Simulation summary

Q: What does r2SCAN give for Nb<sub>2</sub>Ru<sub>5</sub>Al [Pmmm, orthorhombic] (using the Nb<sub>2</sub>Ru<sub>5</sub>Co cell parameters)?
A: The mean nearest-neighbor separation is 2.677 Å and the average distance from the Al site to its 12 nearest neighbors is 2.732 Å.

Q: What does r2SCAN give for Ag<sub>2</sub>MnSiSe<sub>4</sub> [I-4, tetragonal] (using the Na<sub>2</sub>MnSiSe<sub>4</sub> cell parameters)?
A: The mean nearest-neighbor separation is 2.490 Å and the average distance from the Ag site to its 4 nearest neighbors is 2.857 Å.

Q: What does HSE06 give for Mg<sub>2</sub>Zn<sub>3</sub>S<sub>5</sub> [Imm2, orthorhombic] (under uniaxial strain of +1% in the [010] direction, other dimensions fixed)?
A: The mean nearest-neighbor separation is 2.376 Å, the minimum distance from S to its nearest neighbors is 2.361 Å and the first-shell S bond distance (max.) is 2.456 Å.

Task: estimate the r2SCAN result for Y<sub>4</sub>Al<sub>5</sub>Zn [Amm2, orthorhombic] (under uniaxial strain of +1% in the [100] direction, other dimensions fixed).
Answer: mean nearest-neighbor separation 2.810 Å, minimum distance from Al to its nearest neighbors 2.538 Å and first-shell Al bond distance (max.) 2.671 Å